{"compound": "MoPt₂S₃Se₂Te", "space_group": "P1, #1", "method": "r2SCAN+rVV10", "remark": "doubtful", "hole effective mass (harmonic mean over directions) [m0]": 0.826}
{"compound": "FrGaS₂", "space_group": "C2/c, #15", "method": "GGA-PBEsol", "hole effective mass (harmonic mean over directions) [m0]": 2.300}
{"compound": "As₄Hf₂Ni₃PdZr", "space_group": "Cm, #8", "method": "r²SCAN", "hole effective mass (harmonic mean over directions) [m0]": 0.556, "formation energy referenced to the I4̄2m phases of Hf₂ZrNi₄As₄ and Hf₂ZrPd₄As₄ [meV atom⁻¹]": 5.789}
{"compound": "HgMgS₃Zn", "space_group": "Imm2, #44", "method": "mTASK", "hole effective mass (harmonic mean over directions) [m0]": 0.610}
{"compound": "Cd₃Hg₂S₃Se₂", "space_group": "Imm2, #44", "method": "r²SCAN", "hole effective mass (harmonic mean over directions) [m0]": 0.176, "formation energy referenced to the Imm2 phases of Cd₃Hg₂Se₅ and Cd₃Hg₂S₅ [meV atom⁻¹]": 8.439}
{"compound": "S₄Se₂Sn₃", "space_group": "C2/m, #12", "method": "r2SCAN+D3(BJ)", "hole effective mass (harmonic mean over directions) [m0]": 0.643}
{"compound": "Pb₅S₃SeSnTe₂", "space_group": "Cm, #8", "method": "r²SCAN", "remark": "doubtful", "hole effective mass (harmonic mean over directions) [m0]": 0.223}
{"compound": "I₆InLu", "space_group": "C2, #5", "system": "ultrathin sheet, number of layers: 2", "method": "r2SCAN+D3(BJ)", "remark": "doubtful", "hole effective mass (harmonic mean over directions) [m0]": 0.666}